First-principles data

Ru2B3 (P63/mmc)
functional: r2SCAN meta-GGA
plasma energy in r2SCAN: 4.90 eV
resistivity at 300 K of a square wire 8 nm wide in r2SCAN: 13.4 μΩ cm
phonon-limited resistivity at 77 K by Ziman's formula in r2SCAN: 0.35 μΩ cm
Drude lifetime of the electrons at 300 K in r2SCAN: 39.3 fs
rise of the phonon-limited resistivity with temperature at 300 K in r2SCAN: 0.466 % per K
ratio of the highest to the lowest resistivity by direction in r2SCAN: 1.93

tetragonal Th2NiC2 (I4/mmm)
functional: r2SCAN meta-GGA
plasma energy in r2SCAN: 2.42 eV
resistivity at 300 K of a square wire 8 nm wide in r2SCAN: 48.0 μΩ cm
phonon-limited resistivity at 77 K by Ziman's formula in r2SCAN: 2.63 μΩ cm
Drude lifetime of the electrons at 300 K in r2SCAN: 29.5 fs
rise of the phonon-limited resistivity with temperature at 300 K: 0.444 % per K
ratio of the highest to the lowest resistivity by direction in r2SCAN: 1.62

orthorhombic ScIn2 (Cmmm)
functional: r2SCAN meta-GGA
plasma energy in r2SCAN: 4.28 eV
resistivity at 300 K of a square wire 8 nm wide in r2SCAN: 29.9 μΩ cm
phonon-limited resistivity at 77 K by Ziman's formula: 3.20 μΩ cm
Drude lifetime of the electrons at 300 K in r2SCAN: 14.1 fs
rise of the phonon-limited resistivity with temperature at 300 K in r2SCAN: 0.357 % per K
ratio of the highest to the lowest resistivity by direction in r2SCAN: 1.81

cubic SmRh (Pm-3m)
functional: r2SCAN meta-GGA
plasma energy in r2SCAN: 4.04 eV
resistivity at 300 K of a square wire 8 nm wide in r2SCAN: 31.7 μΩ cm
phonon-limited resistivity at 77 K by Ziman's formula: 3.17 μΩ cm
Drude lifetime of the electrons at 300 K in r2SCAN: 20.4 fs
rise of the phonon-limited resistivity with temperature at 300 K in r2SCAN: 0.342 % per K
ratio of the highest to the lowest resistivity by direction in r2SCAN: 1.00